First-principles data

rhombohedral GST124 [R3m, No. 160], 2D form, layer count 2
functional: r²SCAN
remark: doubtful
ionization potential: 5.2 eV

SnGeSeTe [R3m]
functional: PET-OMAD-S (machine-learned potential)
polycrystalline shear modulus in the Voigt-Reuss-Hill approximation: 23.82 GPa
Hill-averaged Young's modulus: 59.47 GPa
C11: 78.57 GPa
C12: 22.04 GPa
C13: 26.55 GPa
C33: 51.95 GPa

orthorhombic Ga4PN2As [Amm2, No. 38]
functional: GGA-PBEsol
volume: 16 Å^3/atom

monoclinic Ge2BiSbTe5 [Cm, No. 8]
functional: GGA-PBEsol
shortest interatomic contact: 2.737 Å

trigonal MgZn2O3 [P3m1, No. 156]
functional: r²SCAN+D3(BJ)-ATM
volume: 12 Å^3/atom

monoclinic InAlO3 [C2/m, No. 12], (0 0 1) slab, 5.9 Å thick
functional: PBE+D3(BJ)
ionization potential: 6.4 eV

orthorhombic CoNiRu [Imm2, No. 44], (0 1 0) slab, 8.8 Å thick
functional: GGA-PBEsol
workfunction: 5.2 eV

rhombohedral Zr3Sn3N8 [R-3m, No. 166]
functional: LDA
remark: doubtful: it includes the strain energy of another functional's geometry
formation energy: -0.9 eV/atom

germanium
functional: RPBE
computed highest occupied to lowest unoccupied eigenvalue gap: 0.000 eV

hexagonal TiNiCd [P-62m, No. 189]
functional: r²SCAN
remark: doubtful: it relaxed to a cell whose proportions differ from the given one's by over 8%
formation energy: -0.1 eV/atom

monoclinic ordered Zr0.5Ti0.5Si2 [C2/m, No. 12], (0 0 1) slab, 7.2 Å thick
functional: r²SCAN
workfunction: 4.3 eV

CaCu5-type LaCu5 [P6/mmm, No. 191]
functional: r²SCAN
a: 5.145 Å
cell length c: 4.076 Å
density: 8.115 g/cm³
average distance from each atom to its closest neighbor: 2.596 Å
average distance from Cu to its 6 nearest neighbors: 2.532 Å
experiment: a = 5.169 Å (CaCu5 type)